formula; space group; theory; computed band gap [eV]
Ir₄HgBa₃K₈O₁₆; No. 5; r2SCANh; 1.24